cubic Al (Fm-3m), Co_Al-N_i pair, 108-site supercell, pair separation 3.46 Å, 2 common host neighbors, N coordinated by 4 Al by DFT (r2SCAN) → minimum N-Al distance 1.84 Å
cubic RuAl (Pm-3m), Cu_Ru-N_i pair, CsCl structure type, 108-site supercell model, r = 4.69 Å, 1 common host neighbor, N next to 2 Al and 4 Ru by DFT (r2SCAN) → minimum N-Al distance 1.82 Å